Simulation summary

crystal & space group & system & theory & a_iso(¹⁴N) [MHz] & axial part b of the ¹⁴N hyperfine interaction (A∥ = a_iso + 2b) [MHz] & ¹⁴N nuclear quadrupole coupling constant [MHz] & local spin population from Voronoi analysis [electrons] \\
\hline
wurtzite AlN & P63mc & S on N's site, charge 0, spin 1/2, about Cs symmetry, nucleus: N with 4 Al at 1.85 to 1.90 Å, 3.29 Å from the atom with the most spin & DD-PBE0 on HSE06 geometries & 31.7 & 2.03 & -0.21 & 0.058 \\